DFT results

r²SCAN+rVV10//rev-vdW-DF2 gives the decomposition of surface-bound CH3C(O)CHC(CH2)O to surface-bound CH2C(O)CHC(CH2)O and hydrogen adatom on Ru(10-11) (remark: not checked against measurements) a reaction energy at infinite separation of the adsorbed species of -0.65 eV.
rev-vdW-DF2//r²SCAN+rVV10 predicts that the reaction MoCl5 → MoCl4* + Cl* at a full inhibitor layer of acetylacetone (enol) (bound by Hacac → C5H7O2* + ½ H2; 3.3 per nm²) on clean molybdenum (110) surface (A = 1.54 nm² per cell) (remark: not checked against measurements; a product has no bond to the surface, and might desorb) has a reaction energy before product desorption, relative to the separated reactants of -0.88 eV.
RPBE//rev-vdW-DF2 predicts that the surface reaction CH2CN_ads → CH2_ads + CN_ads at the Al/Co-terminated (110) surface of CoAl (remark: not checked against measurements) has a reaction energy at infinite separation of the adsorbed species of 0.10 eV.
optB88-vdW//r²SCAN+rVV10 predicts that the reaction O-[C3H9Si]* + Hf(OiPr)4 → O-Hf(OiPr)3* + [C3H9Si]OiPr (Hf(OiPr)4 = tetraisopropoxohafnium) at a full inhibitor layer of (dimethylamino)trimethylsilane (bound by SiMe3(NMe2) + H* → SiC3H9* + C2H7N; 2.8 per nm²) on a-SiO2 with a surface OH coverage of 4.1 per nm² (A = 1.45 nm² per cell) (remark: not checked against measurements; one patch of a glass that a learned potential made; the slab has a lower form) has a reaction energy before product desorption, relative to the separated reactants of -1.09 eV.
HSE06-D3(BJ)//r²SCAN+rVV10 predicts that the reaction Mo(NMe2)3* + H2 → MoH(NMe2)2* + HNMe2 on amorphous Si3N4 with 4.3 NH2 and 4.3 NH per nm², carrying the product of N-H* + Mo(NMe2)4 → N-Mo(NMe2)3* + HNMe2 (A = 1.16 nm² per cell) (remark: not checked against measurements; a structure isn't fully relaxed; its edge-sharing tetrahedra may be unusually reactive; one patch of a glass that a learned potential made; the reference surface relaxed to a lower form; the slab has a lower form) has a reaction energy before product desorption, relative to the separated reactants of 0.26 eV, an overall reaction energy, separated reactants to separated products of 0.87 eV and a desorption energy of the gaseous by-product of 0.61 eV.
r²SCAN+rVV10 gives the reaction PH2* → PH* + H* (decomposition of an adsorbed fragment; the group's H moves to a surface As atom that is three or more bonds from its site, and its P atom bonds to a surface Ga atom that is two bonds from its site) at two bonded surface atoms (Ga-PH2 and As-H) on otherwise unpassivated GaAs(110) surface (A = 1.35 nm² per surface cell) (remark: not checked against measurements) a reaction energy (negative = exothermic) of 1.38 eV and a reaction energy to the product, at the best site found of 0.54 eV.
r²SCAN+rVV10//rev-vdW-DF2 gives PF* dissociation to F* and P* on the Al/Ni-terminated NiAl(110) surface (remark: not checked against measurements) a reaction energy at infinite separation of the adsorbed species of -0.60 eV.
optB88-vdW//r²SCAN+rVV10 predicts that the reaction PhSH → S* + C6H5* + H* (in which further bonds part too; PhSH = benzenethiol) on clean tungsten (110) surface (A = 1.13 nm² per cell) (remark: not checked against measurements; other bonds change too) has a reaction energy before product desorption, relative to the separated reactants of -5.71 eV.
optB88-vdW//r²SCAN+rVV10 gives the reaction O-H* + Si(nPr)(OMe)3 → O-Si(nPr)(OMe)2* + MeOH (Si(nPr)(OMe)3 = trimethoxy(propyl)silane) on a-HfO2 with a surface OH coverage of 6.7 per nm² (A = 1.19 nm² per cell) (remark: not checked against measurements; one patch of a glass that a learned potential made; other bonds change too) a reaction energy before product desorption, relative to the separated reactants of -1.63 eV, an overall reaction energy, separated reactants to separated products of -0.84 eV and a desorption energy of the gaseous by-product of 0.78 eV.
r²SCAN on r²SCAN+rVV10 geometries predicts that the reaction Si-O + H2O → Si-OH + H-O of one molecule with one Si-O bond in Si4O5N2 glass (one bond chosen for a low TS, 1.65 Å long, coordination 2 O + 2 N at the attacked Si and 2 Si at the leaving O, angle at that O 91°) (remark: the same calculation in r2SCAN+rVV10 missed its lab check on reaction energies; a learned potential made the glass) has an overall reaction energy from the free gas molecule and guest-free glass to the product (negative if downhill) of -0.97 eV.
rev-vdW-DF2 predicts that cyclo[CCCH2CH2CCH(O)CH2CH2]* + * → cyclo[CCCH2CH2CH(O)CCHCH2]* + H* over Ir(211) (remark: not checked against measurements) has a reaction energy at infinite separation of the adsorbed species of -0.60 eV.
rev-vdW-DF2 predicts that CH2CHCHCH* → CHCHCHCH* + H* on the Si-terminated tetragonal MoSi2(112) surface (remark: not checked against measurements) has a reaction energy at infinite separation of the adsorbed species of 0.34 eV.